Simulation summary

## H transfer from adsorbed NH3 to adsorbed acac, giving Hacac* + NH2*, on Pt(111), Hacac: acetylacetone (enol), acac: acetylacetonate
rev-vdW-DF2 results
remark: not checked against measurements
reaction energy (each species adsorbed separately): 0.27 eV

## Al3Li in Pm-3m, cubic, vacancy on the Li sublattice (V_Li)
r²SCAN + transition-state theory with r²SCAN vibrations results
remark: this method missed its lab check on diffusion in compounds; a lower path may exist
log10 of the defect's own diffusion coefficient in cm²/s at 300 °C: -12.3

## the reaction SiCl3CH3* → SiCl2CH3* + Cl* on Ru(0001)
RPBE//rev-vdW-DF2 results
remark: the reactant is unbound in this method, so this means little
activation barrier from the adsorbed reactant: 0.56 eV

## bare Cu(111), inhibitor layer of pinacolborane (bound by HBpin → BC6H12O2* + ½ H2), 1.48 nm² cell
optB88-vdW//r²SCAN+rVV10 results
remark: r2SCAN+rVV10 missed its lab check on layers' densities and losses
reaction energy per added molecule (from 0 to 0.7 per nm²): -0.27 eV
reaction energy per added molecule (from 0.7 to 1.3 per nm²): -0.44 eV
reaction energy per added molecule (from 1.3 to 2 per nm²): -0.42 eV
reaction energy per added molecule (from 2 to 2.7 per nm²): -0.46 eV
reaction energy per added molecule (from 2.7 to 3.4 per nm²): 2.81 eV

## solid Hf(C5H4SiMe3)(C7H7) (C5H4SiMe3 has SMILES C[Si](C)(C)c1cc[cH-]c1, C7H7 has SMILES C1=CC=C[CH-]C=C1), molecular crystal, space group P21/c, 4 formula units per primitive cell, hypothetical packing copied from the Zr analogue
PBE0-D4//rev-vdW-DF2 results
remark: the same calculation in rev-vdW-DF2 missed its lab check on differences between like compounds; melting and decomposition are ignored; this method overstates metal-organics' vapor pressures, on average over tenfold
log10 of the vapor pressure in Pa (25 °C): -0.1
log10 of the vapor pressure in Pa (75 °C): 2.3
log10 of the vapor pressure in Pa (125 °C): 4.1
log10 of the vapor pressure in Pa (175 °C): 5.5
sublimation temperature at a vapor pressure of 1 Torr: 344 K

## gas-phase reaction Al(CH3CH(CH3)O)(CH3)2 + HOSiH2OSiH2OH → Al(OSiH2OSiH2OH)(CH3)2 + CH3CH(CH3)OH, second reactant: a molecular model of a pair of neighbouring silanols; surface modeled: silica
CCSD(T)//ωB97X-D3(BJ) results
remark: not checked against measurements; the new group bends back onto the metal, which a surface may not allow
reaction enthalpy at 298 K: -83.4 kJ/mol

## self-trapped-hole peroxide state (q = +2) in a-In-Ga-Zn-O with In:Ga:Zn = 1:1:2, on atoms within a few Å of an O site at the top of the valence band, originally bonded to Zn at 1.93 Å, In at 2.13 Å, Zn at 2.15 Å, In at 2.45 Å
HSE06 (relaxed in HSE06) results
remark: a learned potential made the glass; not checked against measurements, and a related check on crystals missed; one site in one model; includes a lasting rearrangement of the glass
transition level below conduction band (+2/0): 2.03 eV
transition level below conduction band (+2/+1): 1.81 eV
transition level above valence band (+2/0): 0.52 eV
transition level above valence band (+2/+1): 0.75 eV

## Rh5Si3 in Pbam, orthorhombic
RPBE//rev-vdW-DF2 results
remark: not checked against measurements
harmonic free energy of formation at 200 °C: -0.747 eV/atom
harmonic free energy of formation at 300 °C: -0.750 eV/atom
harmonic free energy of formation at 400 °C: -0.752 eV/atom

## Si substituting for Al at the (112)[1-10] symmetric tilt grain boundary in θ-CuAl2, 1.21 solute atoms per nm²
DFT-r2SCAN results
remark: not checked against measurements; may include another fault beside the boundary; a lower structure may exist
segregation energy from the same sort of site in bulk CuAl2 (negative if bound) (most stable site): -0.07 eV

## gas-phase reaction Al(N(CH3)2)2(iPr-amd) → Al(CH3CH(CH2)NC(CH3)NCH(CH3)CH3)(N(CH3)2) + HN(CH3)2, iPr-amd: N,N'-diisopropylacetamidinate
PBE0-D3(BJ) results
magnitude of the transition state's imaginary frequency: 849 cm-1
C-H distance in the transition state (breaking bond): 1.66 Å
Al-N distance in the transition state (breaking bond): 1.961 Å
N-H distance in the transition state (forming bond): 1.173 Å

## CH3NCH2 adsorbed on Si-terminated PtSi(011) (axes b < a < c)
RPBE//rev-vdW-DF2 results
remark: the same calculation in rev-vdW-DF2 missed its lab check
adsorption energy (negative if bound): -1.31 eV
formation energy (against CH4(g), NH3(g) and H2(g)): 2.01 eV

## amorphous In-Ga-Zn oxide (In:Ga:Zn = 2:2:1), O atom (bonded to 3 In; 3.00 Å from the defect) (the higher in shift of 2 such) at interstitial H (charge -1; as H on metal; nearest metals In at 1.8 Å, Ga at 2.7 Å, In at 2.9 Å, Ga at 3.3 Å and Ga at 3.7 Å)
DFT-r2SCAN results
remark: not checked against measurements; a learned potential made the glass; usually not the lowest form at this charge; includes a lasting rearrangement of the glass; without the cell's charged background, about 0.2 eV higher per unit of positive charge; with the core hole its sign may differ
initial-state O 1s binding-energy shift (relative to its element's mean in the defect-free film): -0.32 eV
initial-state O 1s binding-energy shift (relative to the same atom without the defect): -0.10 eV

## trivalent silicon defect bonded to three oxygen atoms near the SiO2/Si(001) interface in model 2, 2.6 Å into the amorphous SiO2 from interface 1, total charge 0, reaction: Si• + H2 → Si-H + H
r²SCAN+rVV10 results
remark: one path at one site in one model; the products have a lower arrangement; the same calculation in HSE06 missed its lab check
energy of the final state relative to the neutral dangling bond alone and H2 in the gas: 0.34 eV

## wurtzite AlN co-doped with Zn (8.33% of cation sites) and Zr (8.33% of cation sites), (0001) film at +3% biaxial strain, one quasi-random Al40Zn4Zr4N48 cell
HSE06 on r²SCAN+rVV10 geometries results
remark: this method missed its lab check
computed band gap (counting any defect levels): 3.43 eV

## amorphous In-Ga-O with In:Ga = 1:5, Ga atom (bonded to 5 O; to 6 O without the defect; 2.28 Å from the defect) at an O vacancy holding one H (charge +1; as H on metal; the missing O was bonded to 3 Ga; nearest metals Ga at 1.8 Å, Ga at 2.2 Å, Ga at 2.3 Å, Ga at 2.8 Å and Ga at 3.4 Å)
HSE06 on r²SCAN geometries results
remark: such values missed their lab check; a learned potential made the glass
quadrupole coupling C_Q of ⁷¹Ga: -21.2 MHz

## a regular C-C bond near the interface of SiO2 on the polar faces of 4H-SiC (model 4), 1.1 Å into the 4H-SiC from interface 1, the Si face, (0001), of 4H-SiC against SiO2, at a site bonded to 1 C + 3 Si
DFT-HSE06 results
remark: one site in one model; one charge is only metastable; this method missed its lab check; includes rebonding
vertical level above valence band of 4H-SiC (charge -1 to 0): 2.37 eV
relaxation energy after the vertical transition (charge -1 to 0): 1.99 eV
mass-weighted displacement ΔQ between the charge states (0/-1): 3.3 amu^½ Å